francium potassium lutetium chloride Fr2KLuCl6 (Fm-3m, no. 225); r2SCAN+rVV10; formation energy from the elements: -2.51 eV atom⁻¹
lanthanum yttrium selenide La3YSe4 (Cmmm, no. 65); r2SCAN+rVV10; shear modulus: 34.3 GPa; E-modulus: 89.8 GPa; Poisson's ratio σ: 0.31; density ρ: 6.32 g/cm^3; modulus of hydrostatic compression: 78.2 GPa; universal anisotropy: 4.1
calcium platinum silicide Ca3Pt7Si4 (C2/m, no. 12); DFT (r2SCAN); ħω_p: 2.91 eV; r.m.s. Fermi speed: 4.03 ×10⁵ m/s; resistivity–mean free path product (ρλ): 24.7 ×10⁻¹⁶ Ω m²; smallest intraband plasma frequency: 2.57 eV; highest plasma frequency ωp in any direction: 3.08 eV; resistivity scaling figure of merit ρλ for the best axis: 22.0 ×10⁻¹⁶ Ω m²
La-Mg-Ni compound LaMg2Ni2 (C2/m, no. 12); DFT (r2SCAN) (remark: metallic, and in good metals electrons carry most of the heat); bulk/shear modulus ratio: 2.43; P-wave velocity VP: 4.34 km s⁻¹; transverse acoustic velocity: 2.23 km s⁻¹; average acoustic velocity: 2.50 km s⁻¹; θD: 273 K; theoretical minimum κL: 0.66 W/m·K
copper gallium germanide Cu5GaGe (Cmcm, no. 63); DFT (r2SCAN); formation energy from the elements: 0.02 eV atom⁻¹
titanium cobalt phosphide TiCoP (Pnma, no. 62); DFT (r2SCAN); opaque-surface solar absorptance α_sol: 44 %; luminous transmittance T_lum for a 10 nm thin film: 21 %; width of the hyperbolic region: 0.00 eV; average interband ε₂ between 800 and 2500 nm: 35
Ti3Pt4Bi4 (I-42m); DFT (r2SCAN); electron effective mass for density of states calculations: 0.51 mₑ; NC (300 K): 9e+18 cm^-3; splitting between the lowest and second-lowest conduction bands: 0.27 eV; effective mass of holes: 0.68 mₑ; valence-band density-of-states effective mass: 1.9 mₑ; Nv at room temperature: 6.8e+19 cm^-3
SrI2·6H2O (P321, no. 150); r2SCAN+rVV10; effective mass of holes in the c direction: 0.39 mₑ
SrTeO4 (P2/c, no. 13); DFT (r2SCAN); nearest-neighbour bond length d(Te–O): 1.84 Å; nearest-neighbour bond length d(Sr–O): 2.45 Å
Zr-Ni compound Zr3Ni4 (R-3, no. 148); DFT (r2SCAN); orbital-resolved DOS at EF for Zr 4d (eV⁻¹ per Zr atom): 0.62; orbital-resolved DOS at EF for Ni 3d (eV⁻¹ per Ni atom): 0.29
La3Mn2N5 (Immm); DFT (r2SCAN); mean atoms-in-molecules (AIM) basin volume for La: 18.4 Å³; mean atoms-in-molecules (AIM) basin volume for Mn: 11.5 Å³; mean atoms-in-molecules (AIM) basin volume for N: 13.5 Å³
C5HN7 (P21/c); r2SCAN+rVV10 shifted to the HSE06 gap; static index of refraction (electronic only): 1.86; high-frequency dielectric constant: 3.47; 589 nm refractive index: 1.94; optical birefringence (λ → ∞): 0.521; Δn at 589 nm: 0.602; νd: 14
holmium bromide HoBr3 (C2/m, no. 12); r2SCAN+rVV10; formation energy from the elements: -2.13 eV atom⁻¹ [measured: HoBr3 (R-3): formation enthalpy = -840.9 kJ/mol (298 K)]
Hf-Rh compound Hf3Rh (P4/mmm, no. 123); DFT (r2SCAN); interband imaginary permittivity ε″ at 0.5 eV: 82; interband imaginary permittivity ε″ at 0.75 eV: 58; interband imaginary permittivity ε″ at 1 eV: 38; interband imaginary permittivity ε″ at 1.25 eV: 24; interband imaginary permittivity ε″ at 1.5 eV: 21; interband imaginary permittivity ε″ at 2 eV: 23
barium silver bismuth oxide Ba3AgBiO6 (R-3c, no. 167); DFT (r2SCAN); theoretical minimum vertical band gap in the presence of SOC: 1.95 eV
C30H34N8O8 (P-1, no. 2); r2SCAN+rVV10 shifted to the HSE06 gap; direct absorption onset at α = 1 μm⁻¹: 3.53 eV; theoretical absorption edge offset above Eg: 0.01 eV; direct absorption onset at α = 10 μm⁻¹: 3.53 eV; linear absorption coefficient (direct transitions, 589 nm): 0.00 per μm; maximum theoretical PV efficiency for a 0.5-micrometer-thick absorber (direct absorption only): 1.0 %